Calculated properties

a mean-field microkinetic model on optB88-vdW//rev-vdW-DF2 (worse than guessing on published processes) gives thermal ALD of TiSi2 on Si/Ti-terminated C54-TiSi2(131) (axes a < b < c) from TiCl4, then SiH3CH3 (doses: 10 Pa for 2 s then 100 Pa for 10 s, with 5 s purges) (remark: this model missed its lab check; some by-products' volatility is assumed; saturation is unsure, as dense layers rebuild the surface; no growth of TiSi2, with solid C favoured; that may be false, as this functional puts deposition too far uphill) a net Si gain per ALD cycle at a substrate temperature of 400 °C of 0.00 atoms/nm² and a net Ti gain per ALD cycle at a substrate temperature of 400 °C of 0.00 atoms/nm².